With HSE, we obtain for Nb₂IrPdSi₂(010) (Pmc2₁) (14.6 Å film) a work function of 4.48 eV.
Calculations on a (100)-oriented film of In₂Te (about 9 Å thick) with GGA-PBEsol (remark: doubtful) yield a work function of 4.14 eV.
With r2SCAN+SOC, we obtain for Y₂CuAl₃(010) (Cm) (8.9 Å film) a work function of 3.89 eV.
Calculations on Hf₂RuGe₂(100) (P4/mbm) (9.6 Å film) with GGA-PBEsol yield a work function of 4.14 eV.